Simulation summary

Q: What does DFT-PBEsol give for LiLa₂TaO₆ (#14) (at a pressure of 6 GPa)?
A: The effective mass of electrons is 1.89 m0.